optB88-vdW//rev-vdW-DF2 gives the reaction Mo(C6H6)* → Mo* + C6H6* on Mo(110) precovered with 10.7 O per nm² (1.12 nm² cell) (remark: the same calculation in rev-vdW-DF2 missed its lab check on clean surfaces' barriers; the layer has a lower arrangement that the search missed; the clean surface was searched harder than the layer; only an estimate, as no saddle converged; it binds differently on the clean surface) a ΔΔE_TS (covered − clean, each vs. gas phase) of 2.19 eV.
RPBE//rev-vdW-DF2 gives the reaction Ru(EtCp)(dmpd)* → Ru(cyclo[C(CHCH3)CHCHCHCH])(dmpd)* + H* on Ru(0001) precovered with 10.1 H per nm² (1.59 nm² cell, dmpd: 2,4-dimethylpentadienyl) (remark: the search may have missed a lower arrangement of the layer) a ΔΔE_TS (covered − clean, each vs. gas phase) of 0.45 eV.